Simulation summary

Task: estimate the MACE-MPA-0 (machine-learned potential) result for BaPdRhGe2 (F222) (F222 order).
Answer: modulus of rigidity (Hill average) 24.50 GPa, VRH Young's modulus 64.66 GPa, ω_max(Γ) of the simulation cell 217.7 cm^-1, polycrystalline Poisson's ratio ν (Hill average) 0.320, longitudinal sound velocity v_l (polycrystalline) 3.565 km s⁻¹ and polycrystalline transverse sound velocity 1.836 km s⁻¹

Q: What does MACE-MPA-0 (machine-learned potential) give for Ta2VFe3 (P63/mmc)?
A: The modulus of rigidity (Hill average) is 70.63 GPa, the VRH Young's modulus is 189.6 GPa, the elastic stiffness constant C11 is 333.0 GPa, the elastic stiffness constant C12 is 157.4 GPa, the elastic stiffness constant C13 is 125.8 GPa and the elastic stiffness constant C33 is 318.6 GPa.

Task: estimate the PET-OMat-S+D3(BJ) (machine-learned potential) result for triclinic Au4 Ba2 S5 Se1 Sn2 Te2 (P1, triclinic).
Answer: modulus of rigidity (Hill average) 10.22 GPa, VRH Young's modulus 27.46 GPa, polycrystalline Poisson's ratio ν (Hill average) 0.344, longitudinal sound velocity v_l (polycrystalline) 2.550 km s⁻¹, polycrystalline transverse sound velocity 1.245 km s⁻¹ and Debye temperature (elastic) 136.7 K

Task: estimate the SevenNet-l3i5 (machine-learned potential) result for PtCu5 (Cmmm) (at 5 GPa).
Answer: modulus of rigidity (Hill average) 53.86 GPa, VRH Young's modulus 148.7 GPa, polycrystalline Poisson's ratio ν (Hill average) 0.380, longitudinal sound velocity v_l (polycrystalline) 4.882 km s⁻¹, polycrystalline transverse sound velocity 2.147 km s⁻¹ and Debye temperature (elastic) 313.9 K

Task: estimate the r²SCAN result for B3AlAs4 (Amm2).
Answer: modulus of rigidity (Hill average) 87.44 GPa, VRH Young's modulus 208.3 GPa, polycrystalline Poisson's ratio ν (Hill average) 0.191, Vickers hardness (empirical model) 13.20 GPa and longitudinal sound velocity v_l (polycrystalline) 7.021 km s⁻¹

Q: What does PET-MAD-S 1.6+D3(BJ) (machine-learned potential) give for Na2TiF6 (P-31m) (on the lattice of Ag2TiF6)?
A: The modulus of rigidity (Hill average) is 15.97 GPa, the VRH Young's modulus is 39.06 GPa, the elastic stiffness constant C11 is 40.32 GPa, the elastic stiffness constant C12 is 12.10 GPa, the elastic stiffness constant C13 is 12.83 GPa and the elastic stiffness constant C33 is 58.07 GPa.

Task: estimate the SevenNet-0 (machine-learned potential) result for rhombohedral F6 In1 Li2 Na1 (R3, rhombohedral).
Answer: modulus of rigidity (Hill average) 18.47 GPa, VRH Young's modulus 48.01 GPa, elastic stiffness constant C11 72.53 GPa, elastic stiffness constant C12 32.46 GPa, elastic stiffness constant C13 21.76 GPa and elastic stiffness constant C33 64.50 GPa

Q: What does MACE-MPA-0 (machine-learned potential) give for monoclinic Cd1 Cu2 Se1 Sn1 Te3 (Cm, monoclinic)?
A: The modulus of rigidity (Hill average) is 15.49 GPa, the VRH Young's modulus is 41.49 GPa, the polycrystalline Poisson's ratio ν (Hill average) is 0.339, the longitudinal sound velocity v_l (polycrystalline) is 3.333 km s⁻¹, the polycrystalline transverse sound velocity is 1.645 km s⁻¹ and the Debye temperature (elastic) is 177.5 K.

Task: estimate the SevenNet-0 (machine-learned potential) result for orthorhombic Al3 Au2 Hf1 Pt1 Zr2 (Amm2, orthorhombic).
Answer: modulus of rigidity (Hill average) 20.53 GPa, VRH Young's modulus 58.53 GPa, polycrystalline Poisson's ratio ν (Hill average) 0.426, longitudinal sound velocity v_l (polycrystalline) 3.932 km s⁻¹, polycrystalline transverse sound velocity 1.415 km s⁻¹ and Debye temperature (elastic) 180.8 K

Q: What does MACE-MPA-0 (machine-learned potential) give for Lu2RuIr (Fm-3m) (on the lattice of Sc2RuIr)?
A: The modulus of rigidity (Hill average) is 95.75 GPa, the VRH Young's modulus is 251.6 GPa, the elastic stiffness constant C11 is 373.8 GPa, the elastic stiffness constant C12 is 151.2 GPa, the elastic stiffness constant C44 is 86.59 GPa and the polycrystalline Poisson's ratio ν (Hill average) is 0.314.

Q: What does SG4 give for Cs2CeBr6 (P-3m1) (on the lattice of Cs2CeCl6)?
A: The modulus of rigidity (Hill average) is 9.56 GPa, the VRH Young's modulus is 24.97 GPa, the elastic stiffness constant C11 is 37.48 GPa, the elastic stiffness constant C12 is 15.78 GPa and the elastic stiffness constant C13 is 13.09 GPa.

Q: What does PET-OMat-S (machine-learned potential) give for CoB (Pnma)?
A: The modulus of rigidity (Hill average) is 151.7 GPa, the VRH Young's modulus is 388.4 GPa, the polycrystalline Poisson's ratio ν (Hill average) is 0.280, the longitudinal sound velocity v_l (polycrystalline) is 8.161 km s⁻¹, the polycrystalline transverse sound velocity is 4.511 km s⁻¹ and the Debye temperature (elastic) is 755.7 K.
In the lab, CoB (Pnma) shows a Debye temperature of 696 K (calorimetric, low-temperature specific heat).